Computed values

A15 V3Au (+1% uniaxial deformation along [001], cell otherwise fixed) was studied in SCAN, where its electronic density of states near the Fermi level (within about 0.2 eV) equals 1.537 states/eV per atom.